Calculated properties

perovskite CaTiO3 with 1 Na for Ca and 1 Ta for Ti in 8 formula units, one quasi-random cell, stress-free, space group P1, pseudocubic axes a ≤ b ≤ c by PBEsol on r2SCAN+rVV10 geometries (remark: not checked against measurements) -> mean Born effective charge of O along a -3.08 e, mean Born effective charge of O along b -3.06 e, mean Born effective charge of O along c -3.02 e